compound; case; functional; remark; result
isolated slab with 5 metal-atom layers built from bulk P21/c ZrO2 in the (-111) orientation; with 2 H2O taken up on each face per 44 Å² cell; r2SCAN+rVV10; "not checked against measurements; sensitive to the arrangement of H"; "abs. face-to-face vacuum-level offset 0.00 eV; ionization energy shift with respect to the bare film (referenced to the bulk band edge, average of both faces) -0.54 eV"
isolated slab with 6 metal-atom layers built from bulk P21/c HfO2 in the (001) orientation; with 2 H2O taken up on each face per 26 Å² cell; HSE06 on r2SCAN+rVV10 geometries; "not checked against measurements; sensitive to the arrangement of H"; "abs. face-to-face vacuum-level offset 0.01 eV; ionization energy shift with respect to the bare film (referenced to the bulk band edge, average of both faces) -1.51 eV"
isolated slab with 5 metal-atom layers built from bulk P21/c Hf0.5Zr0.5O2 in the (-111) orientation; Hf and Zr in alternate planes, with 4 HF taken up on each face per 44 Å² cell; r2SCAN on r2SCAN+rVV10 geometries; "not checked against measurements; sensitive to the arrangement of H"; abs. face-to-face vacuum-level offset 0.10 eV
isolated slab of 6 cation layers cleaved from bulk rutile TiO2 (P42/mnm) along the (101) plane; 2×1 cell, with 2 × (O replaced by NH) on each face per 50 Å² cell; PBEsol on r2SCAN+rVV10 geometries; "not checked against measurements; sensitive to the arrangement of H"; abs. face-to-face vacuum-level offset 0.01 eV